crystal; symmetry; case; method; remark; result
orthorhombic Ba2Mg4In3Ga; C222, #21; Ag-on-In substitution (5-fold site), sublattice concentration 1/9; r²SCAN+D3(BJ)-ATM; -; average DOS within approximately ±0.4 eV of the Fermi level 0.554 states/eV per atom
AlB2-type MnB2; P6/mmm; Y substituting for Mn, 1 in 8; DFT (PBEsol); -; "average DOS within approximately ±0.4 eV of the Fermi level 0.348 states/eV per atom; DOS spin polarization near EF 1.04 %; M_tot per cell 2.275 μ_B; maximum site-projected spin moment 2.230 μ_B"
orthorhombic Zr3HfTi2Pd6; Cmmm, #65; -; DFT-LDA; -; average DOS within approximately ±0.4 eV of the Fermi level 1.056 states/eV per atom
tetragonal Ge4SiC; I-4m2, #119; Sb-on-Ge substitution (next to 2 C and 2 Ge), sublattice concentration 1/20; HISS; -; average DOS within approximately ±0.4 eV of the Fermi level 0.087 states/eV per atom
trigonal RbNaHgF6; P312, #149; neutral F-site vacancy, 27 atoms/cell; DFT (r2SCAN); doubtful: the average over energy may be far from the value at the Fermi level itself, and can even change the other way; average DOS within approximately ±0.4 eV of the Fermi level 0.514 states/eV per atom
hexagonal HfZr2B6; P6/mmm, #191; Ta-on-Zr substitution, sublattice concentration 1/12; TM; -; average DOS within approximately ±0.4 eV of the Fermi level 0.119 states/eV per atom
La2CuGa4Al3; P-4m2; -; DFT (r2SCAN); doubtful: the average over energy may be far from the value at the Fermi level itself, and can even change the other way; average DOS within approximately ±0.4 eV of the Fermi level 0.278 states/eV per atom
rhombohedral Nb4MoSSe9; R3m, #160; Sb-on-Se substitution (site 8 of 9), dopant: Sb, 11.1%; r²SCAN+D3(BJ); -; "average DOS within approximately ±0.4 eV of the Fermi level 0.374 states/eV per atom; DOS spin polarization near EF -26.56 %; maximum site-projected spin moment 0.611 μ_B"
hexagonal Mg3Ru2Ga3; P-62m, #189; Ni-on-Ru substitution, sublattice concentration 1/6; hybrid DFT (HSE06); -; average DOS within approximately ±0.4 eV of the Fermi level 0.358 states/eV per atom
B19 TiPt; -; Zr-on-Ti substitution, dopant: Zr, 6.25%; DFT (PBEsol); -; average DOS within approximately ±0.4 eV of the Fermi level 0.981 states/eV per atom
cubic perovskite BaMoO3; -; -; DFT (r2SCAN); -; average DOS within approximately ±0.4 eV of the Fermi level 0.385 states/eV per atom
tetragonal Rh2AuIn; P4/mmm, #123; Ga-on-Au substitution, dopant: Ga, 12.5%; DFT-LDA; -; average DOS within approximately ±0.4 eV of the Fermi level 0.805 states/eV per atom